Computed values

With LDA, we obtain for MgCd2ZnS4 (No. 111) a hole effective mass (harmonic mean over directions) of 0.386 m_e, a Voigt–Reuss–Hill shear modulus of 21.82 GPa, an E_VRH of 59.30 GPa, a highest Γ-point phonon frequency of the simulation cell of 353.0 cm^-1, an E_mix (ref. Mg3ZnS4 and Cd3ZnS4, both P-43m) of -0.638 meV per atom and a Poisson's ratio (Hill) of 0.359.
With HSEsol, we obtain for BaCdPt2Al (No. 119) a calculated VBM–CBM gap of 0.00 eV.